Calculated properties

With r²SCAN, we obtain for infinite-layer FeSrO$_2$ a density of 5.31 g/cm³, an energy relative to the most stable decomposition products of 71 meV atom⁻¹ and an atomization energy per atom of 5.28 eV atom⁻¹.
Calculations on Ac5BiS4 (space group I4/m) with r2SCAN+rVV10 yield a density of 8.00 g/cm³, an energy relative to the most stable decomposition products of 71 meV atom⁻¹, an atomization energy per atom of 5.46 eV atom⁻¹ and a DOS(E$_F$) of 0.44 per eV per atom.
With r²SCAN, we obtain for Ba2RuH4 (space group I4/mmm) (no spin) a density of 4.83 g/cm³, an atomization energy per atom of 3.26 eV atom⁻¹ and a DOS(E$_F$) of 0.234 per eV per atom.
With r2SCAN+D4, we obtain for PNCl$_2$ (space group Cmc2$_1$, #36) a density of 2.07 g/cm³. In experiments on PNCl2 (phase not stated), the density is 2.18 g/cm³ (293 K).